First-principles data

monoclinic HfNb₃C₂N₂ [Cm] by PET-MAD-S 1.6 (machine-learned potential) => K0 259 GPa